Simulation summary

[DFT (r2SCAN)] Ge at the Σ13 (320)[001] symmetric tilt grain boundary in fcc Cu, substituting on the most compressed Cu site, one solute atom per 0.69 nm² (remark: this method missed its lab check): solute binding energy relative to a substitutional site in bulk Cu, negative if bound = -0.26 eV